Calculated properties

| Compound | Symmetry | Functional | Remark | net spin moment [μB per atom] |
|---|---|---|---|---|
| C6 Cd1 Cu3 K1 N6 | C2, no. 5 | r2SCAN | - | 0.0 |
| K2 O8 Os3 | C2/m, no. 12 | r2SCAN | - | 0.0 |
| As2 Li1 O7 Sc1 | C2, no. 5 | r2SCAN | - | 0.0 |
| Ba1 Fe4 La3 O12 | R32, no. 155 | r2SCAN+U | - | 0.0 |
| Cr4 Gd1 O12 | R3, no. 146 | r2SCAN+U | - | 0.0 |
| Li2Ba(O2)2 | I-42d | r2SCAN | - | 0.0 |
| Ge1 Pd1 Tm1 | Imm2, no. 44 | PBE | 4f moments left out | 0.0 |
| Ga2 Ru1 V5 | P-4m2, no. 115 | PBEsol | - | 0.0 |
| Cl5 Fe3 O1 | Cm, no. 8 | r2SCAN+rVV10 | the magnetic order is undecided | 0.5 |
| NiAs-type TiTe | - | PBEsol | - | 0.0 |
| vacancy-ordered double perovskite Rb2SnBr6 | Fm-3m, no. 225 | vdW-DF-cx | - | 0.0 |
| Br1 Ir1 Se1 | P-3m1, no. 164 | r2SCAN | - | 0.0 |
| TbNiSb | P63/mmc | r2SCAN | 4f moments left out | 0.0 |
| Co3 Nb1 Ta1 W2 | P6/mmm, no. 191 | r2SCAN | - | 0.0 |
| B2 Cu2 S3 | C2/m, no. 12 | r2SCAN | - | 0.0 |
| As1 Ba1 K1 | P4/nmm, no. 129 | PBE | - | 0.0 |
| As1 Se2 Zr2 | R-3m, no. 166 | r2SCAN+rVV10 | - | 0.0 |
| F6 Pd1 Zn1 | R-3, no. 148 | r2SCAN+rVV10 | - | 0.0 |
| ordered Hf0.5Ti0.5O2 | I4_1/a, no. 88 | r2SCAN | - | 0.0 |
| vacancy-ordered double perovskite Cs2PdBr6 | Fm-3m, no. 225 | optB86b-vdW | - | 0.0 |
| Cr1 O4 P1 | Cmmm, no. 65 | r2SCAN+U | - | 0.0 |
| Al3 Co4 Mn1 | Im-3m, no. 229 | r2SCAN+rVV10 | - | 0.5 |
| Co2 H12 Mg3 | P-4m2, no. 115 | r2SCAN | - | 0.0 |
| C2H11P2O2N | Cm, no. 8 | r2SCAN+D4 | - | 0.0 |